DFT results

compound; system; method; remark; result
otherwise clean Si(001)-2×1, strained by +3.0% in its plane; "reaction PH2* → PH* + H* (decomposition of an adsorbed fragment; the group's H moves to a surface Si atom that is two bonds from its site, and its P atom bonds to a surface Si atom that is two bonds from its site) at the two atoms of one dimer (Si-PH2 and Si-H), 2.51 nm² cell"; transition-state theory on HSE06-D3(BJ)//r²SCAN+rVV10; "r2SCAN+rVV10 missed its lab check on barriers; a bare dimer is flat rather than buckled in some state; a spin crossing wasn't calculated; on this stretched face a flat dimer may be lower"; "log10 of the rate constant of crossing the barrier in s⁻¹ (from the start of the path, 400 °C) 5.9; log10 of the rate constant of crossing the barrier in s⁻¹ (from the start of the path, 600 °C) 7.4; log10 of the rate constant of crossing the barrier in s⁻¹ (from the start of the path, 800 °C) 8.3; log10 of the rate constant of crossing the barrier in s⁻¹ (from the start of the path, 1000 °C) 9.0"
low-cristobalite SiO2(101) with 4.9 single silanol groups per square nanometre; "reaction O-MoCl4* + H2S → O-MoCl3(SH)* + HCl (co-reactant's ligand exchange; following O-H* + MoCl5 → O-MoCl4* + HCl; the grafted Mo is bonded to one O of the surface), surface cell area 1.63 nm²"; transition-state theory on HSE06-D3(BJ)//r²SCAN+rVV10 with a ωB97M-V cluster correction; "r2SCAN+rVV10 missed its lab check on barriers; the products lie above the transition state"; "log10 of the rate constant of crossing the barrier in s⁻¹ (from the adsorbed state, 300 °C) 6.6; log10 of the rate constant of crossing the barrier in s⁻¹ (from the adsorbed state, 400 °C) 7.5"
otherwise adsorbate-free Si(001)-(2×1) capped by one monolayer of Ge; reaction H* + H* → H2(g) (recombinative desorption) at the two atoms of one dimer (Ge-H and Ge-H), surface cell area 2.36 nm²; transition-state theory on r²SCAN+rVV10; "this method missed its lab check on barriers; a higher saddle may lie on the way; other bonds change too; the surface rearranged as it relaxed"; "log10 of the rate constant of crossing the barrier in s⁻¹ (400 °C) -0.9; log10 of the rate constant of crossing the barrier in s⁻¹ (600 °C) 2.5; log10 of the rate constant of crossing the barrier in s⁻¹ (800 °C) 4.6; log10 of the rate constant of crossing the barrier in s⁻¹ (1000 °C) 6.0"